Calculated properties

When the recoil ejection of AlF from the surface of F-modified α-Al2O3(0001) (O → 2 F, 7.3 nm⁻², from the bare surface) (kick along the outward surface normal applied to AlF as a unit, 1 Al-O and 2 Al-F surface bonds, Al 0.88 Å beneath the topmost atom, 1.37 nm² supercell, T = 0 K) is calculated with r²SCAN+rVV10 on r²SCAN geometries (remark: not checked against measurements), the neutral AlF removal energy at frozen geometry is 12.19 eV. We ran HSE06 on r²SCAN geometries on the recoil ejection of H from the surface of hydroxylated monoclinic HfO2(001) with 7.6 bridging OH per nm² (momentum imparted along the outward normal to the topmost atom, H, held to the surface by 1 H-O bond, 1.06 nm² surface cell at 0 K) (remark: not checked against measurements) and found that its neutral H removal energy at frozen geometry is 5.18 eV. When the recoil ejection of SiHCl2 from the surface of Si(110), with one H on each top Si atom, then modified (added HCl: 4.8 per nm²) (kick along the outward normal to the group SiHCl2 as a whole, which has 1 Si-Si bond to the surface and whose Si lies 1.91 Å below the highest atom, 1.25 nm² cell at 0 K) is calculated with RPBE on r²SCAN geometries (remark: the same calculation in r2SCAN missed its lab check on differences between elements' cohesive energies), the neutral SiHCl2 removal energy at frozen geometry is 2.13 eV. We ran r2SCAN on the recoil ejection of Si(OH)2 from the surface of amorphous SiO2 bearing OH, reconstructed and then loaded with 0.7 HF per square nanometre (Si(OH)2 launched as a whole along the outward normal, its Si having 2 bonds to surface O and lying 2.52 Å below the outermost atom, 1.45 nm² surface cell, T = 0 K) (remark: not checked against measurements; a learned potential made the glass) and found that its neutral Si(OH)2 removal energy at frozen geometry is 11.05 eV. We ran PBEsol on r²SCAN geometries on the recoil ejection of Cu from the surface of initially bare Cu(111), then modified (added F: 4.6 per nm²) (kick along the outward normal to the Cu atom, which has 9 Cu-Cu and 1 Cu-F bonds to the surface and lies 1.45 Å below the highest atom, 0.66 nm² cell at 0 K) (remark: the same calculation in r2SCAN missed its lab check on differences between elements' cohesive energies) and found that its neutral Cu removal energy at frozen geometry is 4.81 eV. When the recoil ejection of Cl from the surface of clean Al(110) + 6.7 Cl/nm² (momentum imparted along the outward normal to the topmost atom, Cl, held to the surface by 1 Cl-Al bond, 0.90 nm² surface cell at 0 K) is calculated with PBEsol on r²SCAN geometries (remark: the same calculation in r2SCAN missed its lab check on differences between elements' cohesive energies), the neutral Cl removal energy at frozen geometry is 3.85 eV. When the recoil ejection of SiO from the surface of oxygen-modified β-Si3N4(10-10) (formerly bare, 2 N substituted by 3 O, 3.0 per nm²) (outward normal kick, whole SiO moiety with shared ligands, anchored by 1 Si-N, 2 Si-O and 1 O-Si bonds, Si 1.04 Å below the highest atom, 1.32 nm² cell, 0 K) is calculated with r2SCAN (remark: not checked against measurements), the neutral SiO removal energy at frozen geometry is 15.42 eV. We ran PBEsol on r²SCAN geometries on the recoil ejection of TiCl from the surface of chlorinated rutile TiO2(110), with 2.6 terminal Cl and 2.6 bridging Cl per nm² (TiCl launched as a whole along the outward normal, its Ti having 5 bonds to surface O and lying 2.21 Å below the outermost atom, 1.15 nm² surface cell, T = 0 K) (remark: not checked against measurements) and found that its neutral TiCl removal energy at frozen geometry is 16.45 eV.